Simulation summary

Within DFT-r2SCAN, the point defect V_Sn (q = 0) (9-fold site) in ferroelectric SnPS3 (simulation box of 40 atoms) is found to have a mean outward shift of the defect site's first shell of neighbours of 0.044 Å and a largest shift of a host atom of 1.036 Å.